Calculated properties

Mn2FeSn (space group P4/mmm)
functional: MACE-MPA-0 (machine-learned potential)
elastic tensor component C$_{44}$: 83.59 GPa
ν (Hill average): 0.272
polycrystalline longitudinal elastic wave velocity v$_{l}$: 4.700 km/s
transverse sound velocity v$_{t}$ of the polycrystalline aggregate: 2.631 km/s
Debye characteristic temperature from elastic data: 357.4 K